Calculated properties

[PBE+D3(BJ)] cubic KAgGeF6 (F-43m), Sb(Ge) defect, 1 in every 4 substituted (remark: doubtful: it includes the strain energy of another functional's geometry): energy of substitution = 2.13 eV
[PET-OMAD-S (machine-learned potential)] hexagonal Ti2InC (P63/mmc), (11-20)-oriented surface, 7.8-Å-thick slab: γ_surf = 2.35 J/m2
[PET-OMat-S (machine-learned potential)] orthorhombic TiTaSi4 (F222): cell volume per atom = 14.5 Å3/atom
[PBEsol] orthorhombic In2GaP3 (Imm2), (010)-oriented surface, 6.1-Å-thick slab: calculated minimum vertical band gap = 0.980 eV